Computed values

monoclinic GaHgCsSe₃ (C2/c, No. 15) (temperature: 300) was studied in Boltzmann equation in r2SCAN, where its mean κ_lat at T = 300 K obtained by solving the phonon Boltzmann equation with r2SCAN force constants equals 0.51 W/m-K, its worst-direction phonon thermal conductivity k_ph at 300 K (Boltzmann transport, r2SCAN) equals 0.26 W/m-K, its max/min LTC anisotropy at 300 K (DFT-r2SCAN + BTE) equals 2.44, its r2SCAN average phonon linewidth-to-frequency ratio at 300 K equals 5.0 % and its proportion of the phonon thermal conductivity due to interband tunnelling at 300 K in r2SCAN equals 35 %.
tetragonal PbZnP₈ (P4/nmm, No. 129) (temperature: 300) was studied in Boltzmann equation in r2SCAN, where its mean κ_lat at T = 300 K obtained by solving the phonon Boltzmann equation with r2SCAN force constants equals 3.92 W/m-K, its worst-direction phonon thermal conductivity k_ph at 300 K (Boltzmann transport, r2SCAN) equals 2.23 W/m-K, its max/min LTC anisotropy at 300 K (DFT-r2SCAN + BTE) equals 2.14, its r2SCAN Boltzmann-equation mean phonon linewidth relative to frequency at 300 K equals 1.15 % and its relative coherence contribution to the lattice thermal conductivity at 300 K (BTE, r2SCAN) equals 3.51 %.
Nb2SiTe4 (P21/c) (temperature: 300) was studied in Boltzmann equation in r2SCAN+rVV10, where its mean κ_lat at T = 300 K obtained by solving the phonon Boltzmann equation with r2SCAN force constants equals 12.49 W/m-K, its worst-direction phonon thermal conductivity k_ph at 300 K (Boltzmann transport, r2SCAN) equals 1.58 W/m-K, its ratio of the largest to the smallest principal lattice thermal conductivity at 300 K in r2SCAN with van der Waals interactions equals 11.8, its mean relative phonon linewidth at 300 K (dispersion-corrected r2SCAN) equals 0.7 % and its relative coherence contribution to the lattice thermal conductivity at 300 K (BTE, r2SCAN) equals 1.00 %.
Within Boltzmann equation in r2SCAN, monoclinic Co₃YO₆ (C2/m, No. 12) (temperature: 300) is found to have a mean κ_lat at T = 300 K obtained by solving the phonon Boltzmann equation with r2SCAN force constants of 31.37 W/m-K, a lowest directional κ_L at 300 K (r2SCAN) of 14.83 W/m-K, a κ_L,max/κ_L,min (r2SCAN, 300 K) of 3, a r2SCAN average phonon linewidth-to-frequency ratio at 300 K of 0.5 % and a relative coherence contribution to the lattice thermal conductivity at 300 K (BTE, r2SCAN) of 0.86 %.
Within Boltzmann equation in r2SCAN, tetragonal Ra₂SiSb₄ (I4̄2d, No. 122) (temperature: 300) is found to have a mean κ_lat at T = 300 K obtained by solving the phonon Boltzmann equation with r2SCAN force constants of 0.54 W/m-K, a worst-direction phonon thermal conductivity k_ph at 300 K (Boltzmann transport, r2SCAN) of 0.49 W/m-K, a max/min LTC anisotropy at 300 K (DFT-r2SCAN + BTE) of 1.18, a r2SCAN Boltzmann-equation mean phonon linewidth relative to frequency at 300 K of 3.20 % and a relative coherence contribution to the lattice thermal conductivity at 300 K (BTE, r2SCAN) of 18.65 %.
Within Boltzmann equation in r2SCAN+rVV10, rhombohedral AlSiSe (R3̄m, No. 166) (temperature: 300) is found to have a mean κ_lat at T = 300 K obtained by solving the phonon Boltzmann equation with r2SCAN force constants of 25.73 W/m-K, a worst-direction phonon thermal conductivity k_ph at 300 K (Boltzmann transport, r2SCAN) of 2.32 W/m-K, a ratio of the largest to the smallest principal lattice thermal conductivity at 300 K in r2SCAN with van der Waals interactions of 16.1, a mean relative phonon linewidth at 300 K (dispersion-corrected r2SCAN) of 0.5 % and a relative coherence contribution to the lattice thermal conductivity at 300 K (BTE, r2SCAN) of 0.34 %.
Within Boltzmann equation in r2SCAN, tetragonal In₃Cu₃Se₂S₄ (P4̄m2, No. 115) (temperature: 300) is found to have a mean κ_lat at T = 300 K obtained by solving the phonon Boltzmann equation with r2SCAN force constants of 7.01 W/m-K, a worst-direction phonon thermal conductivity k_ph at 300 K (Boltzmann transport, r2SCAN) of 5.59 W/m-K, a max/min LTC anisotropy at 300 K (DFT-r2SCAN + BTE) of 1.38, a r2SCAN average phonon linewidth-to-frequency ratio at 300 K of 2.6 % and a relative coherence contribution to the lattice thermal conductivity at 300 K (BTE, r2SCAN) of 2.00 %.
Within Boltzmann equation in r2SCAN, orthorhombic Al₂Au₂SrBa₂O₅ (I2₁2₁2₁, No. 24) (temperature: 300) is found to have a mean κ_lat at T = 300 K obtained by solving the phonon Boltzmann equation with r2SCAN force constants of 0.82 W/m-K, a worst-direction phonon thermal conductivity k_ph at 300 K (Boltzmann transport, r2SCAN) of 0.78 W/m-K, a max/min LTC anisotropy at 300 K (DFT-r2SCAN + BTE) of 1.10, a r2SCAN average phonon linewidth-to-frequency ratio at 300 K of 3.4 % and a relative coherence contribution to the lattice thermal conductivity at 300 K (BTE, r2SCAN) of 35.00 %.
Within Boltzmann equation in r2SCAN, orthorhombic Ga₂MgGeN₄ (Pmn2₁, No. 31) (temperature: 300) is found to have a mean κ_lat at T = 300 K obtained by solving the phonon Boltzmann equation with r2SCAN force constants of 93.22 W/m-K, a lowest directional κ_L at 300 K (r2SCAN) of 89.9 W/m-K, a max/min LTC anisotropy at 300 K (DFT-r2SCAN + BTE) of 1.09, a r2SCAN Boltzmann-equation mean phonon linewidth relative to frequency at 300 K of 0.44 % and a relative coherence contribution to the lattice thermal conductivity at 300 K (BTE, r2SCAN) of 0.17 %.
Experimentally, Si3N4 (phase not stated) has a thermal conductivity of 30 W/(m K) (dense ceramic). Within Boltzmann equation in r2SCAN, hexagonal trisilicon tetranitride (P6₃/m, No. 176) (temperature: 300) is found to have a mean κ_lat at T = 300 K obtained by solving the phonon Boltzmann equation with r2SCAN force constants of 122.20 W/m-K, a lowest directional κ_L at 300 K (r2SCAN) of 51.31 W/m-K, a κ_L,max/κ_L,min (r2SCAN, 300 K) of 5.1, a r2SCAN average phonon linewidth-to-frequency ratio at 300 K of 0.2 % and a relative coherence contribution to the lattice thermal conductivity at 300 K (BTE, r2SCAN) of 2.71 %.
Within Boltzmann equation in r2SCAN+rVV10, orthorhombic GaInS₂ (Pmn2₁, No. 31) (temperature: 300) is found to have a mean κ_lat at T = 300 K obtained by solving the phonon Boltzmann equation with r2SCAN force constants of 6.81 W/m-K, a lattice thermal conductivity along the least conductive direction at 300 K (dispersion-corrected r2SCAN) of 3.42 W/m-K, a ratio of the largest to the smallest principal lattice thermal conductivity at 300 K in r2SCAN with van der Waals interactions of 2.7, a mean relative phonon linewidth at 300 K (dispersion-corrected r2SCAN) of 1.4 % and a relative coherence contribution to the lattice thermal conductivity at 300 K (BTE, r2SCAN) of 1.00 %.
Within Boltzmann equation in r2SCAN+rVV10, monoclinic Cu₂BaSiTe₄ (Cc, No. 9) (temperature: 300) is found to have a mean κ_lat at T = 300 K obtained by solving the phonon Boltzmann equation with r2SCAN force constants of 0.82 W/m-K, a worst-direction phonon thermal conductivity k_ph at 300 K (Boltzmann transport, r2SCAN) of 0.65 W/m-K, a max/min LTC anisotropy at 300 K (DFT-r2SCAN + BTE) of 1.40, a r2SCAN Boltzmann-equation mean phonon linewidth relative to frequency at 300 K of 7.01 % and a relative coherence contribution to the lattice thermal conductivity at 300 K (BTE, r2SCAN) of 18.81 %.
Within Boltzmann equation in r2SCAN, orthorhombic Pt₃CuBS₅ (P222₁, No. 17) (temperature: 300) is found to have a mean κ_lat at T = 300 K obtained by solving the phonon Boltzmann equation with r2SCAN force constants of 18.54 W/m-K, a lowest directional κ_L at 300 K (r2SCAN) of 9.01 W/m-K, a κ_L,max/κ_L,min (r2SCAN, 300 K) of 2.6, a r2SCAN average phonon linewidth-to-frequency ratio at 300 K of 0.7 % and a relative coherence contribution to the lattice thermal conductivity at 300 K (BTE, r2SCAN) of 1.74 %.
PbPt2S3 (P41212) (temperature: 300) was studied in Boltzmann equation in r2SCAN, where its mean κ_lat at T = 300 K obtained by solving the phonon Boltzmann equation with r2SCAN force constants equals 2.47 W/m-K, its worst-direction phonon thermal conductivity k_ph at 300 K (Boltzmann transport, r2SCAN) equals 1.79 W/m-K, its max/min LTC anisotropy at 300 K (DFT-r2SCAN + BTE) equals 1.57 and its r2SCAN average phonon linewidth-to-frequency ratio at 300 K equals 1.0 %.
Within Boltzmann equation in r2SCAN+rVV10, monoclinic SnK₅P₃ (P2₁/c, No. 14) (temperature: 300) is found to have a mean κ_lat at T = 300 K obtained by solving the phonon Boltzmann equation with r2SCAN force constants of 0.64 W/m-K, a worst-direction phonon thermal conductivity k_ph at 300 K (Boltzmann transport, r2SCAN) of 0.54 W/m-K, a max/min LTC anisotropy at 300 K (DFT-r2SCAN + BTE) of 1.38, a mean relative phonon linewidth at 300 K (dispersion-corrected r2SCAN) of 4.2 % and a coherence fraction κ_C/(κ_P + κ_C) at 300 K in vdW-corrected r2SCAN of 40 %.
Within Boltzmann equation in r2SCAN, LaSnSbO6 (P312) (temperature: 300, grain: 20) is found to have a mean κ_lat at T = 300 K obtained by solving the phonon Boltzmann equation with r2SCAN force constants of 8.42 W/m-K, a worst-direction phonon thermal conductivity k_ph at 300 K (Boltzmann transport, r2SCAN) of 6.58 W/m-K, a max/min LTC anisotropy at 300 K (DFT-r2SCAN + BTE) of 1.42, a r2SCAN Boltzmann-equation mean phonon linewidth relative to frequency at 300 K of 1.04 %, a relative coherence contribution to the lattice thermal conductivity at 300 K (BTE, r2SCAN) of 2.26 % and a direction-averaged κ_L (r2SCAN, 300 K, 20 nm grains) of 3.5 W/m-K.